Computed values

1. baddeleyite (zirconia), O-site vacancy (VO), charge -1, spin 1/2, on the O site with 4 Zr at a mean 2.21 Å, about C1 symmetry, nucleus: Zr with 6 O at 2.07 to 2.26 Å, 3.43 Å from the atom with the most spin: DD-PBE0 on HSE06 geometries (remark: hardly checked against measurements for such a metal; the orbital term is left out, and may be large; the isotropic part lacks core polarization) axial ⁹¹Zr hyperfine coupling b (A∥ = a + 2b) -4.47 MHz
2. ordered Hf0.5Zr0.5O2 (Pc), hafnium–oxygen divacancy (VHf–VO), polar orthorhombic phase, Hf and Zr in alternate (001) planes, charge -1, spin 1/2, on the O site with 2 Hf and 1 Zr at a mean 2.11 Å, about C1 symmetry, nucleus: Zr with 7 O at 2.04 to 2.29 Å, 2.1 Å from the atom with the most spin: r2SCAN on HSE06 geometries (remark: this charge is never the stable one; the isotropic part lacks core polarization; in a test radical the isotropic part was over 25% off the all-electron value) axial ⁹¹Zr hyperfine coupling b (A∥ = a + 2b) -0.39 MHz